Within r2SCAN+rVV10, I_Se in Pt2TiS5Se (#156) (1 in 4) is found to have a substitutional energy of 0.1 eV.
Within MACE-MPA-0 (machine-learned potential), Sn_Ga in AlGaCaS4 (#15) (1 in 6) is found to have a substitutional energy of 1.3 eV.
Si substituting for Ga (site 1 of 3) in In3Ga3As2Sb4 (Pmm2) (1 in 6) was studied in TPSS (remark: doubtful: it includes the strain energy of another functional's geometry), where its substitutional energy equals 1.1 eV.
Within r2SCAN+D4, In_Hg in HgSe (#136) (1 in 16) (remark: doubtful) is found to have a substitutional energy of -0.5 eV.
Within HSE06, Y_La in La3CSb (#221) (1 in 24) is found to have a substitutional energy of -0.1 eV.
Lu_Y in Al2Cu3Y (#63) (1 in 4) was studied in PET-OMat-S (machine-learned potential), where its substitutional energy equals 0.1 eV.
Sn_Al (next to 6 Rh and 2 Ru) in Al6Rh5Ru (#71) (1 in 12) was studied in optB88-vdW (remark: doubtful: it includes the strain energy of another functional's geometry), where its substitutional energy equals 2.2 eV.
Mn_Ni in GaNi2Sc3 (#123) (1 in 8) was studied in TM (remark: doubtful: it includes the strain energy of another functional's geometry), where its substitutional energy equals 1.1 eV.
Rh substituting for Sn in chalcopyrite CdSnAs2 (I-42d) (1 in 8) was studied in r2SCAN, where its substitutional energy equals 1.1 eV.
Cu substituting for Ti in B11 TiAu (P4/nmm) (1 in 16) was studied in vdW-DF-C09 (remark: doubtful: it includes the strain energy of another functional's geometry), where its substitutional energy equals 1.7 eV.
K substituting for Sr (next to 12 Al, 3 Ca and 1 Sr) in Sr3CaAl8 (R3m) (1 in 12) was studied in SCAN+rVV10 (remark: doubtful: it includes the strain energy of another functional's geometry), where its substitutional energy equals 1.4 eV.
Co_Zn (next to 10 Zn) in Zn11NiMg (#2) (1 in 22) was studied in HSE06 (remark: doubtful), where its substitutional energy equals 0.1 eV.
Au_Si in B20 NiSi (1 in 16) was studied in PBEsol, where its substitutional energy equals -0.1 eV.
Zn substituting for Cu in CuHgF5 (C2/m) (1 in 4) was studied in r2SCAN+D3(BJ), where its substitutional energy equals -1.4 eV.
Within r2SCAN+D3(BJ), Sb_As in AsP3 (#8) (1 in 12) is found to have a substitutional energy of 0.3 eV.
Within PBEsol, Pt_Pd in Co3PdSiGe3 (#8) (1 in 4) is found to have a substitutional energy of -0.1 eV.
Within MACE-MPA-0 (machine-learned potential), Cl substituting for O (next to 6 Cd) in Cd4HgO5 (C2/m) (1 in 15) is found to have a substitutional energy of 1.0 eV.
Lu_Sn in cubic SnBaO3 (#221) (1 in 8) was studied in PBEsol, where its substitutional energy equals -3.2 eV.
Within HSE06, In_Cd (site 5 of 5) in Zn5Cd5S8Te2 (#1) (1 in 10) is found to have a substitutional energy of 1.3 eV.
Within LDA, Al_Fe in Fe2Si3 (#164) (1 in 18) (remark: doubtful: it includes the strain energy of another functional's geometry) is found to have a substitutional energy of 1.4 eV.
Within PBEsol, Ta substituting for Nb (3-fold site) in NbN (P-62m) (1 in 18) is found to have a substitutional energy of 0.0 eV.
Ag_Pt (site 1 of 4) in Pt8YLa3 (#8) (1 in 24) was studied in rMS-RPBEl (remark: doubtful: it includes the strain energy of another functional's geometry), where its substitutional energy equals 1.5 eV.
Within PET-OMat-S (machine-learned potential), Sn substituting for Bi (6-fold site) in pilsenite (Bi4Te3) (R-3m) (1 in 16) is found to have a substitutional energy of -0.3 eV.
Within PBEsol, W_Ge in HfGeO4 (#88) (1 in 4) is found to have a substitutional energy of 1.3 eV.